DFT results

crystal & symmetry & theory & result \\
\hline
GaAgY₂ & P4/mmm, tetragonal & PBE & C13 53.27 GPa; C33 98.89 GPa; C44 40.04 GPa; Hill-averaged Poisson ratio 0.292; v_L (polycrystal) 4.169 km/s; transverse acoustic velocity v_T in polycrystalline form 2.260 km/s \\
Sc2InGaN4 & Pmmm & PBEsol & lattice constant a 3.135 Å; cell length b 4.522 Å; unit-cell parameter c 6.305 Å; crystal density 6.140 g/cc; nearest-neighbor distance averaged over all atoms 2.186 Å \\